First-principles data

tetragonal BaAl2ZrO6 (barium aluminum zirconium oxide) (P4/mmm, No. 123) was studied in HSE06, where its calculated band gap equals 2.99 eV. monoclinic CO6Si2 (C2, No. 5) was studied in HSE06, where its calculated band gap equals 8.16 eV.